Relaxed structures from a DFT study of the reaction O-H* + Zr(OMe)4 → O-Zr(OMe)3* + MeOH (first ligand exchange) on hydroxylated α-Al2O3(0001), with 15.3 bridging OH per nm²

They can include metastable forms, forms that only their symmetry keeps from distorting, and reference structures, such as a clean host or a free molecule. Many lattices were held, and may come from another functional. Learned potentials proposed many of the starting structures, and made any amorphous part.

A slab (49 Al, 4 C, 33 H, 88 O and 1 Zr atoms), relaxed in r2SCAN+rVV10 with the first 35 atoms held:
175
Lattice="12.5758 0 0 -6.2879 10.891 0 0 0 25" pbc="T T F"
Al 0.001 0 6
Al 8.085 1.556 6
Al 3.594 3.112 6
Al -0.897 4.668 6
Al 7.187 6.224 6
Al 2.696 7.78 6
Al -1.796 9.335 6
O 11.002 0.59 6.137
O 1.299 1.069 6.137
O 3.871 1.453 6.137
O 6.511 2.146 6.137
O 9.383 2.625 6.137
O -0.621 3.009 6.137
O 2.019 3.702 6.137
O 4.892 4.181 6.137
O 7.464 4.565 6.137
O -2.472 5.258 6.137
O 0.401 5.737 6.137
O 2.972 6.121 6.137
O 5.612 6.814 6.137
O -4.091 7.293 6.137
O -1.519 7.677 6.137
O 1.121 8.369 6.137
O 3.994 8.848 6.137
O 6.565 9.233 6.137
O -3.37 9.925 6.137
O -0.498 10.404 6.137
O 2.074 10.788 6.137
Al 5.39 1.038 7.002
Al 0.899 2.594 7.002
Al 8.984 4.149 7.002
Al 4.492 5.705 7.002
Al 0.001 7.261 7.002
Al -4.49 8.817 7.002
Al 3.594 10.373 7.002
Al 2.695 0.519 7.277
Al 10.78 2.075 7.281
Al 6.29 3.631 7.278
Al 1.797 5.186 7.28
Al -2.694 6.741 7.279
Al 5.392 8.299 7.278
Al 0.898 9.855 7.277
O 4.272 0.068 8.272
O 6.788 0.559 8.275
O 9.596 0.929 8.281
O -0.215 1.623 8.278
O 2.296 2.116 8.276
O 5.106 2.489 8.276
O 7.871 3.177 8.278
O 10.382 3.669 8.28
O 0.616 4.046 8.28
O 3.378 4.735 8.277
O 5.89 5.226 8.275
O 8.703 5.598 8.277
O -1.112 6.289 8.28
O 1.397 6.787 8.28
O 4.211 7.157 8.278
O 6.973 7.845 8.277
O -3.094 8.338 8.273
O -0.279 8.71 8.279
O 2.479 9.4 8.277
O 4.99 9.892 8.277
O -4.775 10.267 8.276
Al 3.593 3.113 9.149
Al 7.191 6.219 9.149
Al 2.7 7.78 9.14
Al -1.8 9.335 9.142
Al -6.287 10.89 9.148
Al 8.082 1.556 9.157
Al -0.896 4.667 9.156
Al 5.385 1.045 9.599
Al 0.896 2.595 9.609
Al 8.985 4.143 9.611
Al 4.493 5.705 9.606
Al -0.001 7.263 9.61
Al -4.495 8.814 9.606
Al 3.593 10.379 9.607
O 2.96 6.341 10.441
O -0.705 10.297 10.433
O 8.35 0.095 10.465
O 11.196 0.479 10.457
O 1.117 0.963 10.46
O 3.87 1.678 10.459
O 6.698 2.032 10.456
O 9.195 2.507 10.466
O -0.618 3.235 10.468
O 2.204 3.59 10.467
O 4.707 4.075 10.461
O 7.467 4.786 10.46
O -2.283 5.142 10.466
O 0.218 5.638 10.47
O 5.806 6.699 10.455
O 8.303 7.185 10.461
O -1.524 7.897 10.452
O 1.318 8.272 10.486
O 3.799 8.752 10.475
O 6.565 9.454 10.458
O -3.19 9.809 10.463
Al 2.697 0.515 11.378
Al 10.782 2.072 11.4
Al 6.296 3.623 11.38
Al 1.8 5.185 11.393
Al -2.691 6.737 11.382
Al 5.405 8.291 11.39
Al 0.851 9.863 11.351
Al 12.561 0.02 11.711
Al 8.072 1.564 11.738
Al 3.573 3.131 11.714
Al -0.916 4.687 11.728
Al 7.168 6.24 11.717
Al 2.694 7.773 11.695
Al -1.819 9.347 11.709
O 6.93 0.423 12.54
O 9.62 1.112 12.529
O 4.243 7.303 12.501
O -0.265 8.888 12.534
H 4.822 0.613 12.603
O -0.411 1.538 12.625
O 2.453 1.996 12.606
O 5.112 2.655 12.569
O 7.655 3.089 12.625
O -2.05 3.561 12.596
O 0.629 4.224 12.577
O 3.18 4.655 12.62
O 6.049 5.104 12.61
H 3.935 5.271 12.624
O 8.71 5.769 12.565
O -1.316 6.215 12.625
O 1.574 6.68 12.62
H -0.569 6.84 12.642
O 6.776 7.766 12.621
O -2.931 8.22 12.614
H 7.533 8.378 12.644
O 5.139 9.781 12.591
H 3.125 9.917 12.58
O -4.764 10.432 12.562
O -2.212 10.877 12.614
H 0.341 2.156 12.652
H 8.425 3.685 12.654
O 2.375 9.304 12.768
H 2.866 1.705 13.424
H -1.739 3.243 13.447
H 6.476 4.81 13.42
H -2.508 7.924 13.425
H -0.114 9.193 13.448
H 5.489 9.485 13.436
H 6.926 0.197 13.479
H 9.822 0.912 13.452
H 5.263 2.972 13.461
H 0.781 4.53 13.472
H 8.871 6.047 13.467
H 2.008 6.454 13.453
H 4.279 7.396 13.461
H -4.604 10.703 13.467
O 0.471 9.87 14.906
O 3.188 7.457 14.997
O 3.667 10.819 15.039
H 11.84 0.745 15.077
Zr 2.411 9.303 15.084
H -1.512 10.304 15.22
H 3.315 5.444 15.418
C 10.984 0.58 15.743
C -0.613 10.042 15.793
C 3.538 6.416 15.878
H 10.636 1.558 16.1
H 4.611 6.445 16.104
H -0.811 9.121 16.355
H -0.407 10.845 16.511
H 5.016 10.883 16.612
H 2.985 6.499 16.823
O 2.242 9.197 17.012
C 1.981 9.189 18.378
H 0.916 9.369 18.575
H 2.249 8.222 18.822
H 2.558 9.969 18.889

A slab (49 Al, 3 C, 29 H, 87 O and 1 Zr atoms), relaxed in r2SCAN+rVV10 with the first 35 atoms held:
169
Lattice="12.5758 0 0 -6.2879 10.891 0 0 0 25" pbc="T T F"
Al 0.001 0 6
Al 8.085 1.556 6
Al 3.594 3.112 6
Al -0.897 4.668 6
Al 7.187 6.224 6
Al 2.696 7.78 6
Al -1.796 9.335 6
O 11.002 0.59 6.137
O 1.299 1.069 6.137
O 3.871 1.453 6.137
O 6.511 2.146 6.137
O 9.383 2.625 6.137
O -0.621 3.009 6.137
O 2.019 3.702 6.137
O 4.892 4.181 6.137
O 7.464 4.565 6.137
O -2.472 5.258 6.137
O 0.401 5.737 6.137
O 2.972 6.121 6.137
O 5.612 6.814 6.137
O -4.091 7.293 6.137
O -1.519 7.677 6.137
O 1.121 8.369 6.137
O 3.994 8.848 6.137
O 6.565 9.233 6.137
O -3.37 9.925 6.137
O -0.498 10.404 6.137
O 2.074 10.789 6.137
Al 5.391 1.038 7.002
Al 0.899 2.594 7.002
Al 8.984 4.149 7.002
Al 4.492 5.705 7.002
Al 0.001 7.261 7.002
Al -4.491 8.817 7.002
Al 3.594 10.373 7.002
Al 2.695 0.521 7.275
Al 10.779 2.077 7.28
Al 6.29 3.631 7.28
Al 1.797 5.186 7.279
Al -2.694 6.74 7.279
Al 5.389 8.297 7.278
Al 0.901 9.855 7.277
O 4.277 0.068 8.27
O 6.79 0.56 8.276
O 9.6 0.931 8.277
O -0.215 1.623 8.278
O 2.297 2.113 8.279
O 5.108 2.486 8.279
O 7.87 3.18 8.281
O 10.381 3.674 8.279
O 0.615 4.043 8.278
O 3.379 4.731 8.28
O 5.89 5.224 8.277
O 8.699 5.601 8.278
O -1.114 6.289 8.277
O 1.398 6.781 8.275
O 4.208 7.153 8.275
O 6.97 7.848 8.281
O -3.096 8.341 8.273
O -0.281 8.71 8.271
O 2.48 9.401 8.278
O 4.992 9.892 8.277
O -4.776 10.267 8.275
Al 12.575 -0.001 9.14
Al -1.794 9.338 9.118
Al 8.091 1.559 9.154
Al 3.596 3.11 9.155
Al -0.9 4.67 9.157
Al 7.187 6.223 9.152
Al 2.696 7.775 9.15
Al 5.4 1.038 9.603
Al 0.893 2.601 9.607
Al 8.986 4.157 9.616
Al 4.487 5.697 9.608
Al -0.001 7.256 9.607
Al -4.491 8.814 9.606
Al 3.587 10.371 9.607
O -1.537 7.891 10.438
O -0.683 10.293 10.446
O 8.361 0.121 10.462
O 11.187 0.474 10.459
O 1.109 0.957 10.46
O 3.88 1.668 10.46
O 6.7 2.031 10.467
O 9.198 2.518 10.464
O -0.625 3.235 10.46
O 2.209 3.583 10.464
O 4.707 4.067 10.468
O 7.465 4.787 10.471
O -2.297 5.157 10.48
O 0.215 5.629 10.46
O 2.97 6.34 10.461
O 5.791 6.692 10.458
O 8.292 7.191 10.467
O 1.308 8.255 10.458
O 3.808 8.74 10.458
O 6.573 9.456 10.472
O -3.191 9.838 10.453
Al 2.695 0.54 11.343
Al 10.781 2.077 11.386
Al 6.291 3.619 11.395
Al 1.798 5.179 11.389
Al 5.381 8.286 11.377
Al 0.91 9.851 11.397
Al -2.712 6.773 11.45
Al -1.781 9.297 11.639
Al 12.545 0.006 11.698
Al 8.066 1.57 11.727
Al 3.578 3.125 11.735
Al -0.928 4.706 11.722
Al 7.157 6.225 11.714
Al 2.668 7.794 11.719
O -0.256 8.872 12.523
O 6.928 0.441 12.602
O 9.613 1.096 12.561
O -0.409 1.535 12.612
O 2.47 1.97 12.577
H 0.324 2.178 12.614
O 5.12 2.634 12.565
O 7.668 3.094 12.628
O -2.047 3.556 12.599
O 0.615 4.207 12.562
O 3.167 4.644 12.63
O 6.037 5.097 12.612
O 8.69 5.827 12.615
O -1.328 6.222 12.62
O 1.549 6.659 12.604
O 4.211 7.32 12.565
O 6.741 7.752 12.599
O -2.937 8.311 12.635
H 7.524 8.322 12.586
O 2.285 9.321 12.619
O 5.15 9.772 12.608
H 3.041 9.933 12.641
O -2.206 10.806 12.635
H 4.817 0.554 12.743
H 8.428 3.701 12.666
H 3.919 5.262 12.661
H -0.599 6.865 12.671
O -4.779 10.489 12.684
H 7.274 0.144 13.449
H 1.447 0.242 13.419
H -1.681 3.295 13.448
H 6.446 4.811 13.435
H 1.934 6.387 13.441
H 5.563 9.487 13.429
H 9.787 1.33 13.474
H 2.679 1.701 13.493
H 5.272 2.868 13.482
H 0.783 4.467 13.469
H 8.837 6.224 13.479
H 4.362 7.608 13.467
H -0.238 9.07 13.465
Zr -3.181 9.507 14.261
O 2.583 0.528 14.913
H 6.481 7.225 15.049
H -0.745 7.194 15.148
O -1.481 9.129 15.187
O -4.506 8.504 15.259
C 6.923 7.909 15.784
C -0.761 8.085 15.793
H 1.19 1.593 16.01
H 0.275 8.396 15.978
H 6.174 8.671 16.044
C 2.052 0.925 16.155
H 1.712 0.064 16.749
H 2.803 1.464 16.747
H 7.164 7.349 16.697
H -1.21 7.809 16.755

A slab (49 Al, 3 C, 29 H, 87 O and 1 Zr atoms), relaxed in r2SCAN+rVV10 with the first 35 atoms held:
169
Lattice="12.5758 0 0 -6.2879 10.891 0 0 0 25" pbc="T T F"
Al 0.001 0 6
Al 8.085 1.556 6
Al 3.594 3.112 6
Al -0.897 4.668 6
Al 7.187 6.224 6
Al 2.696 7.78 6
Al -1.796 9.335 6
O 11.002 0.59 6.137
O 1.299 1.069 6.137
O 3.871 1.453 6.137
O 6.511 2.146 6.137
O 9.383 2.625 6.137
O -0.621 3.009 6.137
O 2.019 3.702 6.137
O 4.892 4.181 6.137
O 7.464 4.565 6.137
O -2.472 5.258 6.137
O 0.401 5.737 6.137
O 2.972 6.121 6.137
O 5.612 6.814 6.137
O -4.091 7.293 6.137
O -1.519 7.677 6.137
O 1.121 8.369 6.137
O 3.994 8.848 6.137
O 6.565 9.233 6.137
O -3.37 9.925 6.137
O -0.498 10.404 6.137
O 2.074 10.789 6.137
Al 5.391 1.038 7.002
Al 0.899 2.594 7.002
Al 8.984 4.149 7.002
Al 4.492 5.705 7.002
Al 0.001 7.261 7.002
Al -4.491 8.817 7.002
Al 3.594 10.373 7.002
Al 2.695 0.521 7.275
Al 10.779 2.077 7.28
Al 6.29 3.631 7.28
Al 1.797 5.187 7.279
Al -2.694 6.74 7.279
Al 5.389 8.297 7.278
Al 0.901 9.855 7.277
O 4.276 0.068 8.27
O 6.791 0.56 8.276
O 9.6 0.931 8.278
O -0.214 1.622 8.28
O 2.297 2.112 8.28
O 5.108 2.487 8.278
O 7.87 3.18 8.281
O 10.38 3.673 8.278
O 0.615 4.043 8.278
O 3.379 4.732 8.28
O 5.89 5.225 8.277
O 8.698 5.601 8.278
O -1.114 6.289 8.276
O 1.398 6.781 8.275
O 4.208 7.154 8.276
O 6.97 7.848 8.282
O -3.097 8.341 8.272
O -0.282 8.71 8.27
O 2.481 9.401 8.278
O 4.993 9.891 8.278
O -4.777 10.267 8.275
Al -1.794 9.337 9.118
Al 6.287 10.89 9.14
Al 8.091 1.558 9.155
Al 3.596 3.11 9.154
Al -0.901 4.669 9.156
Al 7.187 6.223 9.152
Al 2.695 7.775 9.15
Al 5.401 1.038 9.602
Al 0.894 2.601 9.608
Al 8.985 4.156 9.616
Al 4.486 5.699 9.608
Al -0.001 7.255 9.607
Al -4.491 8.813 9.606
Al 3.587 10.371 9.607
O -1.539 7.892 10.433
O -0.682 10.292 10.445
O 8.361 0.12 10.463
O 11.188 0.473 10.46
O 1.111 0.954 10.465
O 3.882 1.672 10.457
O 6.7 2.031 10.467
O 9.198 2.517 10.463
O -0.625 3.233 10.46
O 2.209 3.584 10.463
O 4.707 4.069 10.469
O 7.464 4.787 10.472
O -2.297 5.156 10.476
O 0.215 5.628 10.458
O 2.969 6.341 10.46
O 5.791 6.693 10.46
O 8.291 7.191 10.467
O 1.308 8.256 10.458
O 3.809 8.74 10.46
O 6.575 9.456 10.477
O -3.195 9.838 10.452
Al 2.703 0.545 11.342
Al 10.781 2.076 11.387
Al 6.292 3.619 11.395
Al 1.796 5.179 11.39
Al -2.711 6.772 11.448
Al 5.381 8.285 11.379
Al 0.909 9.85 11.4
Al -1.781 9.299 11.637
Al 12.546 0.005 11.7
Al 8.065 1.57 11.727
Al 3.578 3.129 11.733
Al -0.93 4.705 11.721
Al 7.158 6.224 11.715
Al 2.668 7.793 11.719
O -0.26 8.87 12.519
O 6.928 0.44 12.604
O 9.611 1.094 12.561
O -0.409 1.534 12.611
O 2.468 1.975 12.575
H 0.32 2.181 12.615
O 5.119 2.637 12.568
O 7.668 3.093 12.628
O -2.051 3.555 12.594
O 0.613 4.206 12.56
O 3.165 4.646 12.63
O 6.039 5.097 12.615
O 8.69 5.827 12.614
O -1.332 6.219 12.616
O 1.546 6.66 12.6
O 4.211 7.32 12.566
O 6.743 7.753 12.601
O -2.934 8.312 12.633
H 7.53 8.316 12.573
O 2.284 9.319 12.622
O 5.152 9.772 12.609
H 3.041 9.932 12.643
O -2.213 10.813 12.615
H 4.812 0.556 12.736
H 8.428 3.701 12.663
H 3.915 5.267 12.662
H -0.604 6.859 12.683
O -4.78 10.495 12.717
H 7.279 0.135 13.446
H 1.412 0.269 13.429
H 6.45 4.815 13.437
H 1.919 6.393 13.445
H 5.563 9.49 13.432
H 9.782 1.329 13.474
H 2.676 1.714 13.493
H 5.268 2.892 13.48
H -1.698 3.305 13.451
H 0.781 4.458 13.469
H 8.85 6.212 13.48
H 4.36 7.604 13.469
H -0.26 9.009 13.472
Zr -3.216 9.517 14.243
O 2.566 0.536 14.922
H 6.553 7.162 15.014
O -1.465 9.419 15.16
O -4.45 8.445 15.295
H 5.705 0.368 15.518
H 0.514 9.854 15.545
C 7.114 7.647 15.824
C -0.499 10.199 15.804
C 2.371 0.899 16.267
H 1.748 1.8 16.336
H 6.416 8.249 16.421
H 7.534 6.873 16.478
H 1.871 0.102 16.836
H 3.327 1.115 16.765
H -0.6 10.131 16.894

A slab (49 Al, 3 C, 29 H, 87 O and 1 Zr atoms), relaxed in r2SCAN+rVV10 with the first 35 atoms held:
169
Lattice="12.5758 0 0 -6.2879 10.891 0 0 0 25" pbc="T T F"
Al 0.001 0 6
Al 8.085 1.556 6
Al 3.594 3.112 6
Al -0.897 4.668 6
Al 7.187 6.224 6
Al 2.696 7.78 6
Al -1.796 9.335 6
O 11.002 0.59 6.137
O 1.299 1.069 6.137
O 3.871 1.453 6.137
O 6.511 2.146 6.137
O 9.383 2.625 6.137
O -0.621 3.009 6.137
O 2.019 3.702 6.137
O 4.892 4.181 6.137
O 7.464 4.565 6.137
O -2.472 5.258 6.137
O 0.401 5.737 6.137
O 2.972 6.121 6.137
O 5.612 6.814 6.137
O -4.091 7.293 6.137
O -1.519 7.677 6.137
O 1.121 8.369 6.137
O 3.994 8.848 6.137
O 6.565 9.233 6.137
O -3.37 9.925 6.137
O -0.498 10.404 6.137
O 2.074 10.789 6.137
Al 5.391 1.038 7.002
Al 0.899 2.594 7.002
Al 8.984 4.149 7.002
Al 4.492 5.705 7.002
Al 0.001 7.261 7.002
Al -4.491 8.817 7.002
Al 3.594 10.373 7.002
Al 2.695 0.521 7.275
Al 10.779 2.077 7.28
Al 6.29 3.631 7.28
Al 1.797 5.187 7.279
Al -2.694 6.74 7.279
Al 5.389 8.297 7.278
Al 0.901 9.855 7.277
O 4.277 0.068 8.27
O 6.791 0.56 8.277
O 9.6 0.931 8.278
O -0.215 1.623 8.279
O 2.297 2.112 8.279
O 5.109 2.487 8.278
O 7.87 3.18 8.281
O 10.38 3.673 8.278
O 0.614 4.043 8.277
O 3.379 4.732 8.279
O 5.89 5.225 8.277
O 8.698 5.601 8.278
O -1.114 6.29 8.277
O 1.398 6.782 8.275
O 4.208 7.154 8.276
O 6.97 7.848 8.282
O -3.097 8.341 8.272
O -0.282 8.71 8.271
O 2.48 9.402 8.279
O 4.992 9.891 8.277
O -4.776 10.267 8.275
Al -1.794 9.337 9.119
Al 6.287 10.89 9.139
Al 8.091 1.559 9.155
Al 3.596 3.11 9.154
Al -0.901 4.67 9.156
Al 7.187 6.223 9.152
Al 2.696 7.775 9.151
Al 5.401 1.038 9.603
Al 0.894 2.601 9.607
Al 8.985 4.157 9.616
Al 4.486 5.698 9.608
Al -0.001 7.256 9.608
Al -4.491 8.813 9.606
Al 3.586 10.371 9.608
O -1.539 7.892 10.436
O -0.682 10.293 10.448
O 8.361 0.121 10.465
O 11.188 0.474 10.459
O 1.109 0.955 10.461
O 3.881 1.671 10.456
O 6.7 2.03 10.468
O 9.198 2.518 10.463
O -0.625 3.234 10.459
O 2.209 3.585 10.462
O 4.707 4.068 10.468
O 7.464 4.787 10.471
O -2.296 5.156 10.477
O 0.215 5.628 10.458
O 2.97 6.341 10.46
O 5.792 6.692 10.459
O 8.292 7.191 10.468
O 1.308 8.256 10.46
O 3.808 8.74 10.46
O 6.574 9.456 10.474
O -3.193 9.837 10.452
Al 2.7 0.543 11.339
Al 10.782 2.076 11.384
Al 6.291 3.619 11.395
Al 1.797 5.179 11.389
Al -2.71 6.772 11.45
Al 5.381 8.285 11.378
Al 0.909 9.85 11.404
Al -1.78 9.299 11.639
Al 12.545 0.005 11.698
Al 8.067 1.57 11.728
Al 3.578 3.127 11.732
Al -0.929 4.705 11.721
Al 7.158 6.224 11.715
Al 2.668 7.793 11.719
O -0.26 8.872 12.524
O 6.931 0.441 12.61
O 9.614 1.097 12.561
O -0.407 1.534 12.61
O 2.466 1.975 12.572
H 0.325 2.179 12.611
O 5.119 2.635 12.566
O 7.668 3.094 12.628
O -2.047 3.554 12.598
O 0.614 4.207 12.561
O 3.166 4.645 12.629
O 6.038 5.097 12.613
O 8.69 5.825 12.613
O -1.332 6.219 12.616
O 1.549 6.659 12.602
O 4.211 7.32 12.566
O 6.743 7.752 12.6
O -2.932 8.312 12.641
H 7.529 8.318 12.578
O 2.285 9.319 12.623
O 5.152 9.772 12.608
H 3.042 9.931 12.645
O -2.213 10.814 12.619
H 4.813 0.556 12.739
H 8.427 3.703 12.663
H 3.917 5.264 12.661
H -0.606 6.861 12.687
O -4.778 10.492 12.699
H 7.289 0.134 13.448
H 1.431 0.262 13.418
H -1.679 3.3 13.448
H 6.447 4.813 13.436
H 1.928 6.387 13.442
H 5.564 9.488 13.43
H 9.79 1.351 13.468
H 2.674 1.71 13.49
H 5.267 2.88 13.48
H 0.781 4.467 13.468
H 8.849 6.207 13.481
H 4.36 7.608 13.468
H -0.258 9.021 13.476
Zr -3.206 9.526 14.247
O 2.574 0.548 14.911
H 6.483 7.251 15.042
O -1.469 9.371 15.175
O -4.502 8.521 15.289
C 6.962 7.868 15.815
H 5.744 0.198 15.862
H 0.458 9.615 15.857
C -0.557 10.001 16.027
H 1.289 1.658 16.092
C 2.118 0.942 16.182
H 6.223 8.592 16.187
H 7.251 7.223 16.654
H 1.758 0.086 16.772
H 2.92 1.429 16.754
H -0.809 9.821 17.08

A slab (49 Al, 3 C, 29 H, 87 O and 1 Zr atoms), relaxed in r2SCAN+rVV10 with the first 35 atoms held:
169
Lattice="12.5758 0 0 -6.2879 10.891 0 0 0 25" pbc="T T F"
Al 0.001 0 6
Al 8.085 1.556 6
Al 3.594 3.112 6
Al -0.897 4.668 6
Al 7.187 6.224 6
Al 2.696 7.78 6
Al -1.796 9.335 6
O 11.002 0.59 6.137
O 1.299 1.069 6.137
O 3.871 1.453 6.137
O 6.511 2.146 6.137
O 9.383 2.625 6.137
O -0.621 3.009 6.137
O 2.019 3.702 6.137
O 4.892 4.181 6.137
O 7.464 4.565 6.137
O -2.472 5.258 6.137
O 0.401 5.737 6.137
O 2.972 6.121 6.137
O 5.612 6.814 6.137
O -4.091 7.293 6.137
O -1.519 7.677 6.137
O 1.121 8.369 6.137
O 3.994 8.848 6.137
O 6.565 9.233 6.137
O -3.37 9.925 6.137
O -0.498 10.404 6.137
O 2.074 10.788 6.137
Al 5.39 1.038 7.002
Al 0.899 2.594 7.002
Al 8.984 4.149 7.002
Al 4.492 5.705 7.002
Al 0.001 7.261 7.002
Al -4.49 8.817 7.002
Al 3.594 10.373 7.002
Al 2.696 0.52 7.278
Al 10.781 2.076 7.28
Al 6.288 3.63 7.278
Al 1.796 5.186 7.279
Al -2.692 6.742 7.279
Al 5.39 8.299 7.279
Al 0.898 9.854 7.278
O 4.276 0.064 8.275
O 6.789 0.557 8.273
O 9.599 0.932 8.278
O -0.217 1.623 8.279
O 2.295 2.115 8.271
O 5.107 2.488 8.273
O 7.868 3.181 8.283
O 10.38 3.671 8.278
O 0.614 4.042 8.274
O 3.378 4.737 8.278
O 5.89 5.231 8.278
O 8.698 5.598 8.28
O -1.115 6.289 8.278
O 1.399 6.781 8.275
O 4.211 7.158 8.282
O 6.966 7.845 8.284
O -3.095 8.338 8.276
O -0.283 8.71 8.273
O 2.485 9.402 8.28
O 4.992 9.894 8.28
O -4.773 10.267 8.275
Al 0.005 0.004 9.148
Al 8.086 1.552 9.148
Al 3.591 3.108 9.147
Al 7.187 6.221 9.145
Al 2.694 7.778 9.146
Al -1.792 9.332 9.149
Al -0.895 4.667 9.154
Al 5.381 1.035 9.602
Al 0.897 2.6 9.61
Al 8.981 4.15 9.609
Al 4.479 5.704 9.611
Al -0.001 7.255 9.609
Al -4.486 8.821 9.603
Al 3.593 10.374 9.61
O 3.864 1.678 10.444
O 4.713 4.077 10.445
O 1.307 8.272 10.443
O 8.362 0.121 10.461
O 11.186 0.477 10.47
O 1.111 0.966 10.461
O 6.699 2.025 10.452
O 9.194 2.52 10.464
O -0.624 3.232 10.463
O 2.205 3.595 10.454
O 7.449 4.791 10.475
O -2.292 5.145 10.465
O 0.212 5.622 10.456
O 2.974 6.357 10.467
O 5.779 6.693 10.497
O 8.298 7.183 10.454
O -1.52 7.903 10.456
O 3.814 8.743 10.483
O 6.568 9.464 10.452
O -3.185 9.814 10.462
O -0.685 10.299 10.457
Al 2.701 0.524 11.387
Al 10.781 2.077 11.388
Al 6.273 3.6 11.354
Al 1.806 5.179 11.419
Al -2.682 6.743 11.383
Al 5.409 8.314 11.358
Al 0.894 9.856 11.382
Al -0.018 0.034 11.717
Al 8.063 1.575 11.717
Al 3.567 3.144 11.712
Al -0.913 4.689 11.724
Al 7.184 6.255 11.708
Al 2.64 7.785 11.703
Al -1.819 9.361 11.717
O 5.121 2.675 12.532
O 6.937 0.449 12.597
H 4.814 0.617 12.645
O 9.602 1.098 12.565
O -0.428 1.545 12.625
O 2.45 1.996 12.595
O 7.667 3.119 12.608
O -2.055 3.558 12.6
H 8.451 3.7 12.602
O 0.611 4.213 12.587
O 3.193 4.665 12.589
O 8.709 5.775 12.566
O -1.32 6.215 12.617
O 1.506 6.675 12.555
H -0.547 6.81 12.632
O 6.77 7.778 12.586
O -2.944 8.224 12.599
H 7.521 8.398 12.616
O -0.277 8.889 12.557
O 2.272 9.317 12.619
O 5.163 9.766 12.624
H 3.004 9.959 12.629
O -4.77 10.435 12.565
O -2.219 10.881 12.616
H 0.32 2.17 12.661
O 6.089 5.131 12.713
O 4.177 7.367 12.697
H 6.674 4.68 13.346
H 7.298 0.178 13.445
H 2.832 1.757 13.445
H -1.671 3.29 13.44
H -2.549 7.941 13.429
H 4.23 8.033 13.398
H 5.639 9.495 13.418
H 9.774 1.351 13.473
H 5.192 2.912 13.477
H 0.807 4.497 13.485
H 8.87 6.036 13.474
H 1.744 6.477 13.49
H -0.106 9.123 13.47
H -4.595 10.712 13.465
Zr 4.261 5.505 14.076
O 2.505 6.066 14.946
O 4.885 3.816 14.978
H 6.833 8.118 15.104
O 5.312 6.738 15.226
H 1.976 7.98 15.529
H 6.583 2.828 15.616
C 5.967 7.854 15.729
H 5.297 8.73 15.773
C 5.78 3.472 16.005
C 2.196 6.99 15.959
H 6.238 4.367 16.448
H 1.311 6.661 16.518
H 3.03 7.104 16.663
H 5.259 2.924 16.799
H 6.324 7.676 16.753
